[PET-OMat-S (machine-learned potential)] monoclinic BiScN₂ in C2/m: formation energy = -0.49 eV/atom